Formula	System	Theory	Remark	Total electron impact ionisation cross-section at 100 eV [Å²]	Total electron impact ionisation cross-section at 200 eV [Å²]	Total electron impact ionisation cross-section at 500 eV [Å²]	Total electron impact ionisation cross-section at 1000 eV [Å²]
gaseous SiMe(OH)3	name: trihydroxy(methyl)silane	binary-encounter-Bethe (BEB) theory on G0W0 levels//ωB97X-D3(BJ)	not checked against measurements	11.6	9.62	5.85	3.60